Calculated properties

| crystal | symmetry | system | method | remark | result | experiment |
|---|---|---|---|---|---|---|
| beta-CsCl(1 1 0) surface | - | 17.5 Å film | PBE | - | conduction band minimum below the vacuum level 1.3 eV | - |
| Ta | - | (111) film, about 10 Å thick, with W for the outermost Ta | PBE | - | nearest-neighbor distance averaged over all atoms 2.684 Å; vertical distance between the top and bottom atoms 7.796 Å; substituent–host nearest-neighbor distance in the film 2.500 Å | - |
| CoNiSi2 | P2_1 | - | LDA | - | electronic density of states near the Fermi level (within about 0.2 eV) 0.401 states/eV per atom | - |
| NbFeZn2(1 1 0) surface | P4/mmm | 7.7 Å film | PBEsol | - | surface energy γ 1.9 J m-2 | - |
| ordered InP0.75As0.25 | R3m | Ge at the As position (GeAs), 1 in 4 | LDA | doubtful: the moment doesn't fit the electron count, so bands are partly filled on this k-mesh | net spin magnetic moment per cell 0.557 Bohr magnetons; max. atomic spin moment ms 0.152 Bohr magnetons | - |
| Zr(0 0 1) surface | Fm-3m | 11.3 Å film | EAM (force field) | - | surface energy γ 1.4 J m-2 | Zr (α (hcp), P63/mmc): mean surface energy = 1.9 J/m² |
| MnGa4 | R-3m | Fe at the Mn position (FeMn), 1 in 6 | PBE | - | electronic density of states near the Fermi level (within about 0.4 eV) 0.421 states/eV per atom; spin polarization around the Fermi energy -11.20 %; net spin magnetic moment per cell 0.156 Bohr magnetons; max. atomic spin moment ms 1.385 Bohr magnetons | - |
| In2BAs3 | P3m1 | Zn substituting for B, under +3% of biaxial strain in the (0001) plane (on the ordered crystal's own axes), 1 in 4 | PBE | - | a-axis lattice constant 4.190 Å | - |
| Sn2Pt2Se7S | - | nanosheet | PBEsol | doubtful | conduction band minimum below the vacuum level 4.7 eV | - |
| B11SiAs2 | Cm | middle pair | r2SCAN | doubtful: the reference from which the result counts may be unsound | pair interaction energy E_int (negative values indicate attraction) 1.084 eV | - |
| PtGe4 | P4/nbm | - | PBEsol | without LO-TO splitting | top zone-centre optical mode 203 1/cm | - |
| Ge2BiSbS5 | Cm | - | r2SCAN | doubtful: the cell and its end members may not have kept one structure | energy relative to the composition-weighted average of Ge2Bi2S5 and Ge2Sb2S5 in their Cm forms -1.532 meV atom⁻¹ | - |